First-principles data

Formula & Space group & Case & Method & Result \\
\hline
orthorhombic InN$_3$Y$_2$ & Immm & - & DFT-PBE & electron effective mass 0.37 m_0 \\
hexagonal N$_6$W$_5$ & P6$_3$/mcm & on the lattice of Ta5N6 & DFT-PBE & average nearest-neighbour interatomic distance 2.151 angstrom; average W-site bond length (6 nearest neighbors) 2.167 angstrom \\